First-principles data

pristine Si(100) in the p(2×2) buckled-dimer reconstruction after an uptake of 1.7 Br atoms nm⁻², recoil ejection of Br from the surface, 1.18 nm² slab at 0 K, outermost Br with 1 bond to substrate Si, launched at 4.976 eV along the outward normal, single run
functional: r2SCAN molecular dynamics
maximum restoring force on the Br atom: 2.28 eV/Å
displacement of Br along the outward surface normal at the maximum restoring force: 0.80 Å
exit angle relative to the surface normal as the bromine breaks free: 17 degrees
in-plane Ek of the Br recoil as it escapes the surface: 0.07 eV
kinetic energy in the slab upon escape of the bromine atom: 0.29 eV
max atomic displacement (slab atoms, at the time of Br escape): 0.50 Å